Formula  Space group  System  Method  Electron work function [eV]
IrMgRuSn  F-43m  (110)-oriented surface, 8.9 Å film  DFT (LDA)  4.5
GaOSc3  P6_3/mmc  (10-10)-oriented surface, 10.5 Å film  DFT-PBEsol  4.0